Crystal  Symmetry  Case  Functional  Remark  Result
Ta4Ru  I4/m  -  HISS+SOC  -  mean atomic volume 17.0 Å³ per atom
Zn2CuSr2Sb3  P63/mmc, #194  external pressure of 2 GPa  GAM  -  mean atomic volume 27.4 Å³ per atom
Ga3Ir4FeLa2  P-4m2, #115  -  r2SCAN meta-GGA  not the ground state  incompressibility 144 GPa
AgCuC8N6  Cm, #8  -  rev-vdW-DF2  -  formation energy per atom 0.42 eV per atom
Sc4O  Cmce, #64  -  MACE-MPA-0 (machine-learned potential)  -  mean atomic volume 19.4 Å³ per atom
NiTl2Cl5  I4mm, #107  -  r2SCAN meta-GGA  doubtful  isotropic Poisson ratio (VRH) 0.418
Cs2Rb2AgAuP2  C2  +3.6% shear strain between [010] and [100]  HSE06 hybrid DFT  -  calculated band-gap energy 1.62 eV
LuPtC2  P4/nmm  -  AM05  doubtful: it includes the strain energy of another functional's geometry  formation energy per atom -0.07 eV per atom
Ga5P3Se3  Pmm2  -  r2SCAN meta-GGA  -  formation energy per atom -0.60 eV per atom
Sn2RbKO3  R-3m, #166  -  r2SCAN meta-GGA  -  formation energy per atom -1.60 eV per atom
Fe2CuIO6  R3, #146  keeping the CuNi2IO6 lattice  HISS  -  maximum atom-resolved spin moment 4.183 Bohr magnetons
Cd3Ag3Mg2  P-6m2, #187  -0.8% axial strain in the [1-100] direction  DFT-LDA  -  near-Fermi-level density of states (DOS, window half-width ≈ 0.2 eV) 0.300 states/eV per atom